Calculated properties

At the DFT (LDA) level, a neutral O interstitial defect in BaMg2Sb2 in #15 (supercell size: 40 atoms, reference: pure elements) (remark: doubtful: it includes the strain energy of another functional's geometry) shows an energy of formation of -3.28 eV.
At the SevenNet-0 (machine-learned potential) level, Ta3Si in #82 shows a V/N of 17.0 Å3/atom.
At the SevenNet-l3i5 (machine-learned potential) level, neutral interstitial In in Y3Rh4In7 in #2 (supercell size: 28 atoms, reference: pure elements) shows an energy of formation of 0.71 eV.
At the DFT (PBEsol) level, a (100)-oriented Co2NiAgAl4 surface in #65 (film 6.0 angstroms in thickness) shows an electronic density of states near the Fermi level (within about 0.2 eV) of 0.526 states/eV per atom.
According to MS-PBEl, C at the N position (next to 6 Nb) in TiNb2N3 in #187 (1 out of 12) has an electronic density of states near the Fermi level (within about 0.4 eV) of 0.505 states/eV per atom.
According to DFT (LDA), a (100) slab of CuAsSe2 (≈8-Å-thick layer with the outermost As substituted by Sb, indices in the ordered crystal's lattice basis) has an electron affinity of 4.55 eV.
At the HISS level, Sn at the Bi position in YBiO3 in #15 (1 out of 8) shows a calculated energy gap between occupied and unoccupied states of 2.090 eV, a M_tot per cell of 1 μ_B and a largest local magnetic moment (spin contribution) of 0.144 μ_B.
At the HSE12s level, GaAl7N8 in Amm2 shows a calculated largest eigenvalue gap in the neighborhood of the Fermi level of 4.527 eV and a calculated energy gap between occupied and unoccupied states of 4.527 eV.
According to DFT (PBEsol), a neutral N vacancy in Zr2TiMo3N6 in P312 (36-atom cell, from the pure elements) has an energy of formation of 3.28 eV.
At the PET-MAD-S 1.6 (machine-learned potential) level, a (010)-oriented MgZnSe2 surface in #26 (film 7.1 angstroms in thickness) shows a surface energy γ of 0.51 J/m^2.
According to N12, Ga8Te5SeS2 in Pm (remark: doubtful: it includes the strain energy of another functional's geometry) has a formation enthalpy of -0.40 eV atom⁻¹.
According to LAK, alpha-magnesium sesquicarbide has a calculated largest eigenvalue gap in the neighborhood of the Fermi level of 2.251 eV and a calculated energy gap between occupied and unoccupied states of 2.251 eV.
According to LDA+SOC, the (100) surface of Np2Ni2In in P4/mbm (7.0 Å film) (remark: not the ground state; doubtful: it includes the strain energy of another functional's geometry) has a surface energy γ of 1.77 J/m^2.
At the hybrid DFT (HSE06) level, the (010) surface of CuAlSTe in Cc (4.0 Å film) shows a surface energy γ of 0.30 J/m^2.
According to hybrid DFT (HSE06), the (100) surface of NbPtPd4 in Cmmm (3.9 Å film) has an electronic density of states near the Fermi level (within about 0.2 eV) of 0.686 states/eV per atom.
At the DFT (r2SCAN) level, the (100) surface of Pt8Al in I4/mmm (12.4 Å film) shows a work function φ of 5.17 eV.
At the hybrid DFT (HSE06) level, ZrV2Mn in Immm shows an electronic density of states near the Fermi level (within about 0.4 eV) of 0.674 states/eV per atom.
At the DFT (PBEsol) level, a (100)-oriented Y6BS5 surface in #12 (film 9.4 angstroms in thickness) shows a work function φ of 3.32 eV.
According to hybrid DFT (HSE06), a neutral Al-on-Mn antisite in CaMn4Al8 in I4/mmm (26-atom cell, from the pure elements) (remark: not the ground state; doubtful: it includes the strain energy of another functional's geometry) has an energy of formation of -1.47 eV.
At the MS-PBEl level, Ru5CoAl6 in #65 shows a calculated electronic band gap of 0.00 eV.
At the DFT (r2SCAN) level, Cs2CdPbO4 in #10 shows a mean Cs–neighbor distance (6 nearest neighbors) of 3.022 angstrom.
According to EAM (force field), a (100)-oriented TaWMo4 surface in #65 (film 4.5 angstroms in thickness) has a surface energy γ of 2.25 J/m^2.
At the revPBE0 level, CaNi4O8 in #166 shows a calculated largest eigenvalue gap in the neighborhood of the Fermi level of 2.312 eV, a calculated energy gap between occupied and unoccupied states of 2.312 eV and a largest local magnetic moment (spin contribution) of 1.736 μ_B.
At the hybrid DFT (HSE06) level, Pb at the In position in InGa2 in #227 (1 out of 8) (remark: doubtful) shows an electronic density of states near the Fermi level (within about 0.4 eV) of 0.440 states/eV per atom.